amorphous GaZnO_x (Ga/Zn = 2/1), O atom (bonded to 2 Ga and 1 Zn; 3.20 Å from the defect) at interstitial H (charge +1; as a hydroxyl; nearest metals Ga at 2.3 Å, Ga at 2.4 Å, Ga at 2.6 Å, Zn at 2.6 Å and Zn at 3.0 Å) by DFT (r2SCAN) (remark: not checked against measurements; a learned potential made the glass; without the cell's charged background, about 0.2 eV higher per unit of positive charge; with the core hole its sign may differ) => ΔE_B(O 1s, initial state) with respect to the pristine-film O average 0.42 eV, ΔE_B(O 1s, initial state) with respect to the same site in the defect-free cell 0.13 eV